Computed values

crystal; symmetry; system; theory; remark; result
perovskite SrHfO3; -; (111) film at 0% biaxial strain, space group Pnma; DD-PBE0 on r2SCAN+rVV10 geometries; not checked against measurements; theoretical band gap 6.4 eV
orthorhombic CaZrO3; Pnma; -; DD-PBE0 on r2SCAN+rVV10 geometries; -; theoretical band gap 6.1 eV
zinc blende AlN with Ca on 12.5% of the cation sites and Si on 12.5% of the cation sites; -; stress-free, one quasi-random Al36Ca6Si6N48 cell; r2SCAN+rVV10; the same calculation in HSE06 missed its lab check; theoretical band gap (counting any defect levels) 2.7 eV
WSe2/MoSe2/WSe2 trilayer with AbA BcB CbC stacking (bottom to top); -; stacking sequence read from the bottom up, capital letters denote anions, lattice-matched by strain; HSE06 on r2SCAN+rVV10 geometries; not checked against measurements; theoretical band gap 1.6 eV
monoclinic (P21/c) HfO2 with Ce on 6.25% of the cation sites; -; clamped to the polar phase's (111) plane at +2% biaxial strain, in its own lowest orientation, one quasi-random Hf30Ce2O64 cell; HSE06 on r2SCAN+rVV10 geometries; not checked against measurements; theoretical band gap (counting any defect levels) 4.2 eV
anatase polymorph of TiO2 with 2 Ga and 1 Mo incorporated substitutionally at Ti sites for every 8 formula units; -; stress-free Cm structure, most stable atomic arrangement found; DD-PBE0 on r2SCAN+rVV10 geometries; not checked against measurements; theoretical band gap 3.7 eV
cation-codoped polar orthorhombic Hf0.5Zr0.5O2 containing Ga (12.5% of cation sites) and Nb (12.5% of cation sites); -; 0 GPa, Hf12Zr12Ga4Nb4O64 quasirandom supercell, single configuration; HSE06 on r2SCAN+rVV10 geometries; not checked against measurements; theoretical band gap (counting any defect levels) 4.5 eV
SrTiO3 perovskite with 2 In on Ti sites and 1 oxygen vacancy per 4 f.u.; -; stress-free Cm structure, most stable atomic arrangement found; HSE06 on r2SCAN+rVV10 geometries; not checked against measurements; theoretical band gap 4.3 eV
GaN:Gd (33.3 cat%), layered hexagonal structure with the layers fixed flat; -; 0 GPa, Ga32Gd16N48 quasirandom supercell, single configuration; DFT-LDA; "the same calculation in HSE06 missed its lab check; 4f levels left out"; theoretical band gap (counting any defect levels) 1.2 eV
SrTiO3 perovskite; -; (111) layer biaxially strained by -1%, P-1 space group; DFT-LDA; not checked against measurements; theoretical band gap 2.0 eV
stack of MoS2, WS2 and WS2 (bottom to top) in AbA BaB CbC stacking; -; stacking sequence read from the bottom up, capital letters denote anions, lattice-matched by strain; HSE06 on r2SCAN+rVV10 geometries; not checked against measurements; theoretical band gap 1.4 eV
Ga-doped wurtzite Al0.83Sc0.17N with Ga on 50% of cation sites; -; 0 GPa, Ga24Al16Sc8N48 quasirandom supercell, single configuration; HSE06 on r2SCAN+rVV10 geometries; this method missed its lab check; theoretical band gap (counting any defect levels) 4.2 eV